Simulation summary

| Formula | Space group | Case | Theory | Remark | Isotropic hyperfine coupling constant of ¹⁷⁷Hf [MHz] | ¹⁷⁷Hf anisotropic hyperfine parameter b (A∥ = a + 2b) [MHz] |
|---|---|---|---|---|---|---|
| monoclinic HfO<sub>2</sub> | P2<sub>1</sub>/c, no. 14 | Cu<sub>i</sub>-Lu<sub>Hf</sub>, charge +1, spin 1/2, about C1 symmetry, nucleus: Hf with 7 O at 2.05 to 2.24 Å and 1 Cu at 2.55 Å, 2.55 Å from the atom with the most spin | DD-PBE0 on HSE06 geometries | hardly checked against measurements for such a metal; the isotropic part lacks core polarization | -5.68 | -0.30 |